DFT results

Formula	Case	Method	Result
SiMe4 adsorbed on bare Ni(111)	non-dissociative adsorption, θ = 1.20 nm⁻²	r²SCAN+rVV10	min. nonbonded d(H···Ni), H in adsorbate, Ni in surface 2.33 Å; maximum change in C–H bond length upon adsorption 0.010 Å
BMe3 adsorbed on bare NiAl(110)	non-dissociative adsorption, θ = 1.08 nm⁻²	r²SCAN+rVV10	min. nonbonded d(H···Ni), H in adsorbate, Ni in surface 2.91 Å